When NaRhAs (P213) is calculated with r²SCAN, the formation energy from the elements is -0.36 eV atom⁻¹.

When Co6Ga5Ge3 (R3m) is calculated with r²SCAN, the formation energy from the elements is -0.13 eV atom⁻¹.